SrLaGa (#63) by DFT-r2SCAN → E_f -0.43 eV per atom
Fe2(SeO3)3 (P63/m) by DFT (LDA) → E_f -1.11 eV per atom; vs measured: Fe2(SeO3)3 (phase not stated): formation enthalpy -1706.2 kJ/mol, or -1.2631 eV/atom (298 K)
Y5InSi2 (I4/mcm) by DFT-r2SCAN → E_f -0.71 eV per atom
Fr2AlF6 (#225) by DFT-r2SCAN → E_f -3.04 eV per atom
K2MgPaS4 (#10) by r2SCAN+rVV10 → E_f -1.74 eV per atom
Sr2CuSi (#38) by DFT-r2SCAN → E_f -0.30 eV per atom
antimony arsenide (#160) by AM05 → E_f -0.01 eV per atom
Tb6Dy3Tm2Th (C2/m) by DFT-r2SCAN → E_f 0.04 eV per atom
KAg2SbS4 (I-42m) by revTPSS → E_f -0.34 eV per atom
NiRhPd6 (P4/mmm) by DFT-r2SCAN → E_f 0.04 eV per atom
PtHg (#123) by r2SCAN0 → E_f -0.14 eV per atom
CsSrNpBr6 (#9) by r2SCAN+rVV10 → E_f -2.09 eV per atom
Sm3Co3Ga (#63) by DFT-r2SCAN → E_f -0.21 eV per atom
MnOF2 (#2) by r2SCAN+U+rVV10 → E_f -2.14 eV per atom
LaOs4Sb12 (#204) by MS2 → E_f -0.24 eV per atom
Y3Al2Si2 (#71) by DFT-r2SCAN → E_f -0.73 eV per atom
LaZnGe (#109) by DFT-r2SCAN → E_f -0.79 eV per atom
orthorhombic Sb2Se3 (Pnma) by revTPSS → E_f -0.29 eV per atom; vs measured: formation enthalpy -127.7 kJ/mol, or -0.2647 eV/atom (298 K)
Y2MgFe (#123) by DFT-r2SCAN → E_f 0.05 eV per atom
CsY10C4I18 (#2) by r2SCAN+rVV10 → E_f -1.47 eV per atom
La2Ag3 (Cmcm) by DFT-r2SCAN → E_f -0.27 eV per atom
Pd2ZrSn (#225) by MS2 → E_f -0.81 eV per atom
full-Heusler Ru2HfSn by MS2 → E_f -0.73 eV per atom
C15 HfV2 (#227) by r2SCANh → E_f -0.06 eV per atom